First-principles data

According to r2SCAN, an In atom (neighbours O at 2.14, 2.15, 2.18, 2.25 and 2.31 Å; nearest metal Ga at 3.13 Å; 2.06 Å from the defect) at an O vacancy with one H 2.1 Å away (charge 0; as H on metal; the missing O was bonded to 2 In and 1 Zn; the metals nearest to the vacant site are In at 2.1 Å, In at 2.1 Å, Zn at 2.4 Å, Zn at 3.6 Å and Zn at 3.6 Å) in amorphous InGaZnO4 of low density (5.53 g/cm³) (remark: a learned potential made the glass; the structure isn't a minimum in HSE06; it may ionize in a larger cell; this form is never the stable one in HSE06) has a local s spin magnetization inside the PAW sphere of 0.046 electrons, an α minus β p-electron population in the atom's PAW sphere of 0.030 electrons and a d spin density integrated over the atom's PAW sphere of 0.005 electrons.
At the HSE06 on r2SCAN geometries level, a Ga atom (neighbours O at 1.82, 1.83 and 1.84 Å; nearest metal Zn at 2.82 Å; 1.81 Å from the defect) with the most spin in its sphere at an O vacancy with one H 3.4 Å away (charge 0; as H on metal; the missing O was bonded to 1 Ga and 3 Zn; the metals nearest to the vacant site are Zn at 1.8 Å, Ga at 1.8 Å, Zn at 2.9 Å, Zn at 3.4 Å and Zn at 3.4 Å) in amorphous In-Ga-Zn oxide (In:Ga:Zn = 1:1:2) (remark: a learned potential made the glass; this form is never the stable one in HSE06) shows a local s spin magnetization inside the PAW sphere of 0.054 electrons, an α minus β p-electron population in the atom's PAW sphere of 0.087 electrons and a d spin density integrated over the atom's PAW sphere of 0.016 electrons.